LaCuSnS3 (space group P21/m) was studied in r2SCAN shifted to the HSE06 gap, where its index of refraction for 589 nm light polarized perpendicular to the bc-plane equals 2.92, its RI at 589 nm (along b) equals 2.94 and its index of refraction for c-polarized light (589 nm) equals 2.98.